First-principles data

Li2FeCr(PO4)2 (P21/m) by r²SCAN+U shifted to the HSE06 gap => RI at 589 nm (26° from the c axis) 1.68, refractive index n_b at 589 nm 1.69, index of refraction at 589 nm along a principal axis tilted 28° from a 1.70
Sr3CaSn16 (Imm2), 119Sn Mössbauer spectrum by r2SCAN => average isomer shift relative to CaSnO3 or SnO2 2.52 mm/s
CoCe2BaS5 (No. 140) by r2SCAN => average Bader charge of Ba 1.53 e, average Bader charge of Ce 1.87 e, average Bader charge of Co 0.87 e, average Bader charge of S -1.23 e
Y2Ga2Al (C2/m) by r2SCAN => Y 4d PDOS at E_F (states/eV/Y atom) 0.76, Ga 4s PDOS at E_F (states/eV/Ga atom) 0.035, Ga 4p PDOS at E_F (states/eV/Ga atom) 0.22, Al 3p PDOS at E_F (states/eV/Al atom) 0.20